Simulation summary

r²SCAN+rVV10 run on otherwise hydrogen-terminated Si(111) surface, band of the Si-H stretch of SiH bonded to three Si (one mode per cell) at the reacting site after the step SiH2Cl2(g) → SiH2Cl* + Cl* (at two neighbouring top atoms (bare Si and bare Si)), 1.2 nm² cell (remark: not checked against measurements; the product may have lower forms) finished: IIR per cell (E ⊥ surface) = 5.9 km/mol